1. Ga2O3 glass, reaction Ga-O + HBr → Ga-Br + H-O of one molecule with one Ga-O bond, post-reaction structure, one 1.96 Å bond selected for a low transition state, 5 O on the attacked Ga, 3 Ga on the leaving O, angles to that bond at O of 95° and 106°: r2SCAN+rVV10 (remark: a learned potential made the glass; other bonds change too; the molecule falls apart with no barrier) distance from the attacked Ga to the leaving O 2.95 Å, distance from the attacked Ga to the molecule's Br 2.46 Å, distance from the molecule's Br to the transferred H 3.77 Å, distance from the leaving O to the transferred H 0.99 Å